First-principles data

At the DFT (LDA) level, the NbOI2-type NbOBr2 monolayer (geometry optimization started from a polar phase) (remark: not checked against measurements; it has no polar well) shows a lattice constant along the metal-oxygen chain axis of 3.814 Å, a lattice constant along the halogen-bridged axis of 6.903 Å, a thickness between the outermost atomic planes of 4.15 angstrom and a metal dimerization (long minus short metal-metal distance across the halogen bridges) of 0.951 Å.

According to DFT (LDA), the NbOI2-type NbOCl2 monolayer (at +2% strain along the metal-oxygen chain axis with the other axis held, relaxed from a polar start) (remark: not checked against measurements) has a lattice constant along the metal-oxygen chain axis of 3.898 Å, a lattice constant along the halogen-bridged axis of 6.590 Å, a thickness between the outermost atomic planes of 3.83 angstrom, a metal dimerization (long minus short metal-metal distance across the halogen bridges) of 0.770 Å, an in-plane 2D electric polarization of 170 pC/m and a Z_eff per metal atom over its polar displacement of 9.8 e.